Calculated properties

Calculations on a nearest-neighbor H_i–Na_Cd pair in zinc-blende cadmium telluride (F-43m, #216) (charge 0, atom: Te with 1 H at 1.66 Å and 3 Cd at 2.92 Å, 1.7 Å from the defect) with PBEsol ΔSCF on r²SCAN geometries (remark: such values missed their lab check, which had only other elements) yield a core-level Te 3d binding-energy shift (relative to the perfect crystal) of 0.82 eV.